Calculated properties

[HSEsol+SOC] HBiSe2O6 in Cc, atomically thin sheet, thickness of 2 layers: theoretical smallest direct gap = 4.083 eV, hole mass (harmonic mean over directions) = 2.024 m_e
[DFT-r2SCAN] Ni12Pd2PtFe in Pmm2, neutral Pt antisite on the Ni site (site 4 of 8), 32 atoms/cell: mean outward shift of the defect site's first shell of neighbours = 0.049 Å, largest shift of a host atom = 0.100 Å
[DFT-PBEsol] Al (aluminium) in I4/mmm, (110) slab, slab thickness = 10.0 Å (remark: doubtful): density of states within about 0.2 eV of the Fermi level = 0.414 states/eV per atom
[DFT-r2SCAN] ZnPd4Ba2As3 in P-4m2: density of states within about 0.4 eV of the Fermi level = 0.476 states/eV per atom
[PET-OMat-S (machine-learned potential)] VHf2Si2Ge in Cmmm: volume = 16.6 Å³ per atom
[HSEsol] RuCs4O4 in I4/m (remark: not the ground state): largest spin moment on one atom = 1.166 μB
[DFT-HSE06] austenite (elemental iron): density of states within about 0.4 eV of the Fermi level = 0.567 states/eV per atom, spin polarisation near the Fermi level = -62.20 %, largest spin moment on one atom = 3.193 μB; vs expt.: ordered moment = 0.7 μB (fcc, for Fe, metastable fcc phase)
[DFT (LDA)] YIr4Ga6 in I-42m, (001) surface, 4.6 Å film: density of states within about 0.2 eV of the Fermi level = 0.703 states/eV per atom